Calculated properties

Calculations on Ga8P3As2Sb3 (P3m1) with rev-vdW-DF2 yield a theoretical occupied-unoccupied gap of 0.000 eV.
With AM05, we obtain for gallium incorporated on the silicon sublattice (site 4 of 8) in SnGeSi4 (Pm) (1 of 16 replaced) a theoretical occupied-unoccupied gap of 0.000 eV.
With DD-RSH-CAM, we obtain for molybdenum incorporated on the aluminum sublattice in cubic double perovskite strontium aluminum niobate (1 of 4 replaced) a theoretical occupied-unoccupied gap of 2.842 eV, a total spin moment per cell of 3 μ_B and a maximum site-projected spin moment of 2.356 μ_B.
With HSE06, we obtain for indium incorporated on the tin sublattice (next to 3 Ge and 1 Sn) in Sn3Ge5Si4 (Cm) (1 of 9 replaced) a theoretical occupied-unoccupied gap of 0.000 eV.